First-principles data

compound & space group & system & theory & workfunction [eV] \\
\hline
TiTa2Re2 & I4/mmm & (001) surface & GGA-PBEsol & 4.24 \\
CaY$_{3}$O$_{2}$N$_{2}$ & C2/m & (201) surface & r2SCAN meta-GGA & 2.74 \\